DFT results

clean surface of InGaZnO4 in the amorphous phase, surface O atom (bonded to 2 Ga, and to Zn of the adsorbate; 0.4 Å below the adsorbate-free surface's top heavy atom) beside intact adsorbed ZnEt2, coverage 0.86 per nm² by r²SCAN ΔSCF on r²SCAN+rVV10 geometries (remark: its lab check passed, but had no case like this; one small patch, and a learned potential made the glass; at best metastable, as a reacted form is lower) → oxygen 1s ionisation energy referred to the adsorbate-free surface's vacuum level after calibration against a single measured line 536.49 eV, binding energy offset of the oxygen 1s photoemission peak from the substrate's own peak 0.45 eV, initial-state O 1s chemical shift referenced to the substrate signal 0.31 eV, relaxation contribution to the O 1s chemical shift with respect to the substrate peak 0.14 eV
bare W(110) surface, reaction [C4H10N]* + MoCl5 → Cl* + [C4H10N]MoCl4 at a full inhibitor layer of butylamine (bound by BuNH2 → C4H10N* + ½ H2; 6.1 per nm²), 1.48 nm² cell, gas at 10 Pa by transition-state theory on r²SCAN+rVV10 (remark: not checked against measurements; each molecule is taken to wait as the bound ion; from a constrained structure, not a true saddle; other bonds change too; the adsorbed precursor is ionized, so this holds only at about one per cell; the top may be a constrained point on the way into the layer; with estimated vibrations) → log10 of net reaction events per site per second at 250 °C, disregarding competing reactions -3.5, log10 of net reaction events per site per second at 400 °C, disregarding competing reactions -1.9, log10 of net reaction events per site per second at 550 °C, disregarding competing reactions -1.6
reaction [In(H2O)6]³⁺ + C4H5NO4²⁻ ⇌ [In(C4H5NO4)(H2O)4]⁺ + 2 H2O in aqueous solution, ligand, in any protonation state: iminodiacetate by ωB97M-V/SMD//B3LYP-D4 with no outer waters (remark: this method missed its lab check; the method's mean absolute error on like measurements is 8.1 log units) → log₁₀ K_bind (25 °C) 28.6, standard Gibbs free energy change for the reaction at 25 °C -163.0 kJ mol⁻¹
slab model of the orthorhombic Pbcn HfO2 (111) surface (free-standing, 3 cation layers), indexed on a 4.9 × 5.7 × 5.2 Å cell, bare by HSE06 on r²SCAN+rVV10 geometries (remark: not checked against measurements; it may have no barrier to the lower form; only metastable) → specific surface energy (mean of both faces) 1.34 J/m², energy with respect to the bulk monoclinic (P21/c) phase 736.9 meV per cation, abs. face-to-face vacuum-level offset 0.00 eV
2×1-reconstructed Si(100) with both atoms of each dimer terminated by one H apiece, (2,4-dimethylpentadienyl)(ethylcyclopentadienyl)ruthenium adsorbed, 1.18 nm² cell by ωB97M-V//r²SCAN+rVV10 (remark: not checked against measurements; crowded by its periodic images) → E_ads of the molecule (negative = bound) -0.78 eV
pristine NiAl(110), surface Ni atom (bonded to 6 Al and 4 Ni, and to Ti of the adsorbate; 0.2 Å below the adsorbate-free surface's top heavy atom) beside intact adsorbed TiCl4, coverage 1.08 per nm² by RPBE ΔSCF on r²SCAN+rVV10 geometries (remark: its lab check passed, but had no case like this) → Ni 2p3/2 binding energy (referenced to the Fermi level, calibrated to one measured line) 853.43 eV, binding energy offset of the nickel 2p3/2 photoemission peak from the substrate's own peak 0.55 eV
gas-phase reaction AlMeCl2 + NH3 → AlMeCl(NH2) + HCl by r²SCAN-D4//PBE0-D3(BJ) (remark: not checked against measurements) → reaction enthalpy change, ΔH_rxn (298 K) 62.5 kJ mol⁻¹
bcc Mo(110)/Mo(110) interface with 55.2 × 10¹⁴ O atoms/cm² between the two sides, listed from the bottom up, close-packed rows parallel by PBEsol + Landauer transport (remark: the same calculation in r2SCAN missed its lab check on sharp joins of pure metals; an idealized interface; a lower structure may exist) → AR_↑ 17.0 fΩ m², RA_↓ 22.3 fΩ m²
amorphous SiO2 film surface with an areal OH density of 4.1/nm², reaction O-H* + MoCl5 → O-MoCl4* + HCl at a full inhibitor layer of bis(dimethylamino)dimethylsilane (bound by SiMe2(NMe2)2 + H* → SiC4H12N* + C2H7N; 2.1 per nm²), less one molecule per cell,, 1.45 nm² cell, gas at 10 Pa by transition-state theory on optB88-vdW//r²SCAN+rVV10 (remark: not checked against measurements; one patch of a glass that a learned potential made; the reference layer relaxed to a lower form; the slab has a lower form; with estimated vibrations) → log10 of net reaction events per site per second at 250 °C, disregarding competing reactions 0.1, log10 of net reaction events per site per second at 400 °C, disregarding competing reactions -0.1, log10 of net reaction events per site per second at 550 °C, disregarding competing reactions -0.2
SiF3-OGe(OH)3 + H2O (aqueous Si–O cleavage, SiGe oxide cluster model), 3 further explicit waters, in pure water, associative path by PBE0-D3(BJ)/SMD//B3LYP-D4 (remark: this method missed its lab check; the change with temperature is unreliable) → per-bond log10 TST rate (rate in s⁻¹) in water alone at T = 80 °C 7.2, per-bond log10 TST rate (rate in s⁻¹) in water alone at T = 160 °C 6.5
pristine TiN(100), bis(ethylcyclopentadienyl)ruthenium adsorbed on a full inhibitor layer of benzotriazole (bound by benzotriazole → C6H4N3* + ½ H2; 5.0 per nm²), less one molecule per cell,, 1.78 nm² cell by transition-state theory on rev-vdW-DF2//r²SCAN+rVV10 (remark: not checked against measurements; with estimated vibrations) → log10(k_des/s⁻¹) for molecular desorption at 150 °C 12.7
dissociative ionization of gaseous W(CO)5(N2) to W(CO)5⁺ + N2 + 2e⁻ by electron impact by B2GP-PLYP-D3(BJ)//ωB97X-D3(BJ) (remark: not checked against measurements) → thermochemical threshold Eth(0 K) 9.52 eV
Zn2SiO4 with an amorphous structure, reaction Zn-O + H2O → Zn-OH + H-O of one molecule with one Zn-O bond, at one 1.96 Å bond picked as typical, with the attacked Zn bonded to 4 O, and the leaving O to 1 Si and 2 Zn at angles of 113° and 121° to the bond by r²SCAN on r²SCAN+rVV10 geometries (remark: not checked against measurements; a learned potential made the glass; other bonds change too; the search is unsure in glasses with a metal) → pre-reactive complex energy relative to the separated reactants (free molecule and empty glass) -0.14 eV
LiCu2Ge (lithium copper germanide) (Fm-3m), r2SCAN structure by HSE06 + Boltzmann transport with a constant relaxation time (remark: the same calculation in r2SCAN missed its lab check on Hall coefficients for a constant mean free path) → ordinary Hall coefficient for ωcτ ≪ 1 at 295 K (RH < 0 for electrons) 1.36 ×10⁻¹⁰ m³/C
clean p(2×2)-reconstructed Ge(100) surface with asymmetric (buckled) dimers after uptake of 12.5 Cl atoms/nm², 1.28 nm² cell by r²SCAN+rVV10 (remark: a rebuilt layer, which a real surface needn't reach; from a provisional projection) → mean ICOHP per Cl–Ge bond, added Cl with 1 Ge neighbours -6.25 eV, average Cl–Ge ICOBI of added Cl atoms coordinated to 1 Ge 0.87
palladium–barium neutral-atom pair in isolation, lowest electronic state found, relative to the separate atoms by scalar-relativistic MP2 (remark: not checked against measurements; less sure, as one determinant describes the pair poorly) → two-body interaction energy at 0.8 Å separation 700.7 eV